DFT results

Q: What does r²SCAN give for ZnCuAg4 (C2/m)?
A: The mean distance d_avg of the 12 nearest atoms from the Zn site is 2.809 Å.

Task: estimate the r²SCAN result for AlZn intermetallic (Cm, No. 8).
Answer: mean distance d_avg of the 12 nearest atoms from the Zn site 2.782 Å